DFT results

PBE0-D3(BJ)//ωB97X-D3(BJ) predicts that an intermediate of the gas-phase ligand exchange CuI + TiCl4 → CuCl + TiCl3I (singlet, with both the old and the new bonds) (remark: not checked against measurements) has a 298 K enthalpy referenced to the isolated reactants of -54.7 kJ/mol.
r²SCAN-D4//ωB97X-D3(BJ) predicts that an intermediate of the gas-phase addition MoOCl3 + BCl3 → Mo(BCl2O)Cl4 (doublet, with both the old and the new bonds) (remark: not checked against measurements) has a 298 K enthalpy referenced to the isolated reactants of -23.5 kJ/mol.
r²SCAN-D4//ωB97X-D3(BJ) gives the reactant complex of the gas-phase reaction MoH2Cp2 + Si(CH3)(OSiH3)3 → MoH2(CH3)Cp + Si(OSiH3)3(cyclo[CHCHCHCHCH]) (singlet; second reactant: a molecular model of a methyl; surface modeled: a low-k organosilicate) (remark: not checked against measurements) a 298 K enthalpy referenced to the isolated reactants of -23.9 kJ/mol.
ωB97M-V//ωB97X-D3(BJ) predicts that an intermediate of the gas-phase protolysis HfI4 + (CH3)2NNH2 → Hf(CH3N(CH3)NH)I3 + HI (singlet, whose only reacting bonds are the old H-N and the new Hf-N) (remark: not checked against measurements) has a 298 K enthalpy referenced to the isolated reactants of -7.0 kJ/mol.
PW6B95-D3(BJ)//ωB97X-D3(BJ) gives the gas-phase AlH₂Cl + SiH₄ ligand-exchange product complex before dissociation into AlH₃ and SiH₃Cl (total electron spin 0) (remark: not checked against measurements) a 298 K enthalpy referenced to the isolated reactants of 41.9 kJ/mol.
r²SCAN-D4//ωB97X-D3(BJ) gives the initial complex formed between Hf(OH)F₃ and H₂O in the gas phase before protolytic cleavage to Hf(OH)₂F₂ and HF (total electron spin 0) (remark: not checked against measurements) a 298 K enthalpy referenced to the isolated reactants of -69.0 kJ/mol.
PW6B95-D3(BJ)//ωB97X-D3(BJ) predicts that the NbBr₅·HN(CH₃)₂ adduct preceding gas-phase protolysis to Nb(N(CH₃)₂)Br₄ and HBr (total electron spin 0) (remark: not checked against measurements) has a 298 K enthalpy referenced to the isolated reactants of -113.8 kJ/mol.
r²SCAN-D4//ωB97X-D3(BJ) gives the reactant complex of the gas-phase protolysis Cu(P(CH3)3)(acac) + HCl → Cu(P(CH3)3)Cl + Hacac (singlet; Hacac: acetylacetone (enol), acac: acetylacetonate) (remark: not checked against measurements) a 298 K enthalpy referenced to the isolated reactants of -62.3 kJ/mol.
PW6B95-D3(BJ)//ωB97X-D3(BJ) predicts that the gas-phase ReCl₅ + Al(CH₃)₃ ligand-exchange product complex before dissociation into Re(CH₃)Cl₄ and Al(CH₃)₂Cl (multiplicity = 3) (remark: not checked against measurements; strong spin-orbit coupling is left out) has a 298 K enthalpy referenced to the isolated reactants of -189.2 kJ/mol.
ωB97M-V//ωB97X-D3(BJ) gives the reactant complex of the gas-phase ligand exchange Al(CH3CH(CH3)O)(CH3)2 + SiCl(CH3)3 → Al(CH3CH(CH3)O)(CH3)Cl + Si(CH3)4 (total electron spin 0) (remark: not checked against measurements) a 298 K enthalpy referenced to the isolated reactants of -38.7 kJ/mol.
ωB97M-V//ωB97X-D3(BJ) predicts that the initial complex formed between YCl₃ and CH₃OH in the gas phase before protolytic cleavage to Y(CH₃O)Cl₂ and HCl (total electron spin 0) (remark: not checked against measurements) has a 298 K enthalpy referenced to the isolated reactants of -130.3 kJ/mol.
ωB97M-V//ωB97X-D3(BJ) gives the product complex of the gas-phase ligand exchange Mo(CH3)3F3 + Al(CH3)3 → Mo(CH3)4F2 + Al(CH3)2F (singlet) (remark: not checked against measurements) a 298 K enthalpy referenced to the isolated reactants of -196.2 kJ/mol.
PW6B95-D3(BJ)//ωB97X-D3(BJ) gives the reactant complex of the gas-phase abstraction Ru(cymene)(chd) + CH3 → Ru(cyclo[C(CH(CH2)(CH3))CHCHC(CH3)CHCH])(chd) + CH4 (doublet; chd: 1,3-cyclohexadiene, cymene: p-cymene) (remark: not checked against measurements) a 298 K enthalpy referenced to the isolated reactants of -6.2 kJ/mol.
PBE0-D3(BJ)//ωB97X-D3(BJ) gives the initial complex formed between Ta(CH₃)Cl₂F₂ and HF in the gas phase before protolytic cleavage to TaCl₂F₃ and CH₄ (total electron spin 0) (remark: not checked against measurements) a 298 K enthalpy referenced to the isolated reactants of -14.8 kJ/mol.
PW6B95-D3(BJ)//ωB97X-D3(BJ) predicts that the initial complex formed between MoO₂(OH)Cl and H₂O in the gas phase before protolytic cleavage to MoO₂(OH)₂ and HCl (total electron spin 0) (remark: not checked against measurements) has a 298 K enthalpy referenced to the isolated reactants of -32.3 kJ/mol.
PW6B95-D3(BJ)//ωB97X-D3(BJ) predicts that an intermediate of the gas-phase protolysis MoCp2Cl2 + N2H4 → Mo(NH2NH)Cp2Cl + HCl (on the singlet surface, old H-N bond retained and new Mo-N bond formed, other reacting bonds absent) (remark: not checked against measurements) has a 298 K enthalpy referenced to the isolated reactants of -34.5 kJ/mol.
PW6B95-D3(BJ)//ωB97X-D3(BJ) gives the product complex of the gas-phase ligand exchange Ni(CH2CHCH2)Cp + Al(N(CH3)2)3 → Ni(N(CH3)2)Cp + Al(CH2CHCH2)(N(CH3)2)2 (total electron spin 0) (remark: not checked against measurements) a 298 K enthalpy referenced to the isolated reactants of -99.0 kJ/mol.
PBE0-D3(BJ)//ωB97X-D3(BJ) predicts that the product complex of the gas-phase reaction CoCp2 + SiCl(OSiH3)3 → CoCpCl + Si(OSiH3)3(cyclo[CHCHCHCHCH]) (doublet; second reactant: a molecular model of a chloride; surface modeled: silica) (remark: not checked against measurements) has a 298 K enthalpy referenced to the isolated reactants of 49.1 kJ/mol.
r²SCAN-D4//ωB97X-D3(BJ) predicts that the product complex of the gas-phase ligand exchange MoH(O)2F + SiH4 → MoH2(O)2 + SiH3F (singlet) (remark: not checked against measurements) has a 298 K enthalpy referenced to the isolated reactants of 7.5 kJ/mol.
PBE0-D3(BJ)//ωB97X-D3(BJ) predicts that the prereaction complex for gas-phase formation of RhHClF(CO) from RhCl(CO) and HF by oxidative addition (OA) (multiplicity = 3) (remark: not checked against measurements) has a 298 K enthalpy referenced to the isolated reactants of -42.7 kJ/mol.
ωB97M-V//ωB97X-D3(BJ) predicts that the reactant complex of the gas-phase abstraction Rh(Me-amd)(CO)2 + Br → Rh(CH3NC(CH3)NCH2)(CO)2 + HBr (doublet; Me-amd: N,N'-dimethylacetamidinate) (remark: not checked against measurements) has a 298 K enthalpy referenced to the isolated reactants of -140.9 kJ/mol.
r²SCAN-D4//ωB97X-D3(BJ) gives the initial complex formed between Ta(CH₃O)₅ and HCl in the gas phase before protolytic cleavage to Ta(CH₃O)₄Cl and CH₃OH (total electron spin 0) (remark: not checked against measurements) a 298 K enthalpy referenced to the isolated reactants of -32.5 kJ/mol.
r²SCAN-D4//ωB97X-D3(BJ) predicts that the ScBr₃·CH₃CH(CH₃)OH adduct preceding gas-phase protolysis to Sc(CH₃CH(CH₃)O)Br₂ and HBr (total electron spin 0) (remark: not checked against measurements) has a 298 K enthalpy referenced to the isolated reactants of -150.6 kJ/mol.
ωB97M-V//ωB97X-D3(BJ) predicts that the reactant complex of the gas-phase ligand exchange Sc(CH3)2Cl + Al(CH3)3 → Sc(CH3)3 + Al(CH3)2Cl (singlet) (remark: not checked against measurements) has a 298 K enthalpy referenced to the isolated reactants of -168.0 kJ/mol.
r²SCAN-D4//ωB97X-D3(BJ) predicts that the product complex of the gas-phase protolysis NiCp(NO) + HCl → NiCl(NO) + CpH (singlet) (remark: not checked against measurements; spin-contaminated) has a 298 K enthalpy referenced to the isolated reactants of -2.5 kJ/mol.
PW6B95-D3(BJ)//ωB97X-D3(BJ) predicts that the complex of Zr(N(CH₃)₂)3I with HN(CH₃)₂ formed in the gas-phase protolysis of Zr(N(CH₃)₂)4 by HI (total electron spin 0) (remark: not checked against measurements) has a 298 K enthalpy referenced to the isolated reactants of -180.6 kJ/mol.
ωB97M-V//ωB97X-D3(BJ) gives the encounter complex for gas-phase conversion of SnH₂(CH₃)₂ and AlH₃ into SnH₃(CH₃) and AlH₂(CH₃) by ligand exchange (total electron spin 0) (remark: not checked against measurements) a 298 K enthalpy referenced to the isolated reactants of -40.4 kJ/mol.
PW6B95-D3(BJ)//ωB97X-D3(BJ) gives the exit-channel complex of the gas-phase In(CH₃)₃ + Si₂Cl₆ → In(SiCl₃)(CH₃)₂ + SiCl₃CH₃ silylation (total electron spin 0) (remark: not checked against measurements) a 298 K enthalpy referenced to the isolated reactants of -111.6 kJ/mol.
PBE0-D3(BJ)//ωB97X-D3(BJ) predicts that the product complex of the gas-phase silylation Co(acac)2 + SiH2Cl2 → Co(SiHCl2)(acac) + Hacac (quartet; Hacac: acetylacetone (enol), acac: acetylacetonate) (remark: not checked against measurements) has a 298 K enthalpy referenced to the isolated reactants of 47.8 kJ/mol.
ωB97M-V//ωB97X-D3(BJ) gives the product complex of the gas-phase protolysis WH(O)2Cl + H2 → WH2(O)2 + HCl (singlet) (remark: not checked against measurements) a 298 K enthalpy referenced to the isolated reactants of 110.1 kJ/mol.
PW6B95-D3(BJ)//ωB97X-D3(BJ) gives the gas-phase WBr₅ + AlCl₃ ligand-exchange product complex before dissociation into WBr₄Cl and AlBrCl₂ (doublet state) (remark: not checked against measurements; strong spin-orbit coupling is left out) a 298 K enthalpy referenced to the isolated reactants of -107.1 kJ/mol.
PW6B95-D3(BJ)//ωB97X-D3(BJ) gives the encounter complex for gas-phase conversion of WH(O)Cl₃ and BH₃ into WH₂(O)Cl₂ and BH₂Cl by ligand exchange (total electron spin 0) (remark: not checked against measurements) a 298 K enthalpy referenced to the isolated reactants of -89.9 kJ/mol.